{"formula": "C4Nb3Ti3", "sg": "P-3m1", "case": "P = 10 GPa", "xc": "DFT-PBE", "N(E) within ~0.2 eV of EF [states/eV per atom]": 0.427}